Calculations on an aluminum monovacancy adjacent to a nitrogen monovacancy in wurtzite AlN (spin magnetic moments of 1 and 0 μB in charge states -1 and -2, respectively) with DD-r2SCAN + one-dimensional multiphonon theory with HSE06 coupling (remark: the carrier changes its orbital on the way; from an extrapolated curve; other routes probably dominate; such values missed their lab check badly, and real capture can be far faster) yield a hole-capture cross section of the -2 charge state at 300 K, direct multiphonon process of 3.7e-21 cm².
With r2SCAN + one-dimensional multiphonon theory with HSE06 coupling, we obtain for a substitutional gallium atom adjacent to chromium in an interstitial position in diamond cubic Si (spin magnetic moments of 4 and 5 μB in charge states +1 and 0, respectively) (remark: from an extrapolated curve; other routes probably dominate; such values missed their lab check badly, and real capture can be far faster) a hole-capture cross section of the 0 charge state at 300 K, direct multiphonon process of 4.1e-15 cm².
Calculations on technetium incorporated on the aluminum sublattice in alpha-Al<sub>2</sub>O<sub>3</sub> (spin magnetic moments of 1 and 2 μB in charge states +3 and +2, respectively) with HISS + one-dimensional multiphonon theory with HSE06 coupling (remark: the repulsion is overstated; depends on where the coupling is taken; such values missed their lab check badly, and real capture can be far faster) yield a hole-capture cross section of the +2 charge state at 300 K, direct multiphonon process of 1.7e-23 cm².
With HISS + one-dimensional multiphonon theory with HSE06 coupling, we obtain for copper incorporated on the lanthanum sublattice in A-La<sub>2</sub>O<sub>3</sub> (spin magnetic moments of 1 and 0 μB in charge states -1 and -2, respectively) (remark: it has rearranged away from the named sites; one vibration describes it poorly; such values missed their lab check badly, and real capture can be far faster) a σ<sub>n</sub> (direct multiphonon, 300 K, q = -1) of 2.1e-18 cm².